Compound  System  Method  Remark  Quadrupole coupling C_Q of ⁷¹Ga [MHz]
amorphous InGaZnO4 (cooled at 3 K/ps)  Ga atom (bonded to 4 O; 3.25 Å from the defect) at an O vacancy holding one H (charge +1; as H on metal; the missing O was bonded to 1 In and 2 Ga; nearest metals Ga at 1.5 Å, Ga at 2.0 Å, In at 2.5 Å, In at 3.2 Å and Ga at 3.6 Å)  LAK on r2SCAN geometries  such values missed their lab check; a learned potential made the glass; includes a lasting rearrangement of the glass; the sign means little, as η is near 1  21.8